Simulation summary

Crystal  Space group  Theory  Shear modulus [GPa]  Young's modulus [GPa]
hexagonal Y$_{2}$ZrNi$_{3}$Si$_{3}$  P$\bar{6}$m2, #187  r²SCAN  67  170
orthorhombic V$_{4}$As$_{3}$  Cmcm, #63  PBEsol  87  222
Cu3FeSc3RhO9  P3m1  r²SCAN+U  50  135
rhombohedral chromic sulfide  R$\bar{3}$, #148  r²SCAN  56  133
monoclinic iron orthotantalate (FeTaO$_{4}$)  P2$_{1}$/c, #14  r²SCAN+U+rVV10  54  131
hexagonal Zn$_{4}$FeScO$_{7}$  P6$_{3}$/mmc, #194  r²SCAN+U  54  147
orthorhombic InAlAs$_{2}$  Pna2$_{1}$, #33  r²SCAN+rVV10  35  90
monoclinic GdRuO$_{4}$  Pc, #7  r²SCAN  60  160
tetragonal KTcAs  P4/nmm, #129  r²SCAN+rVV10  18  44
hexagonal NaLiS  P6$_{3}$/mmc, #194  r²SCAN+rVV10  26  63
cubic KLaRuH$_{6}$  F$\bar{4}$3m, #216  r²SCAN  28  73
MnFeSn4  P4/nbm  r²SCAN  49  118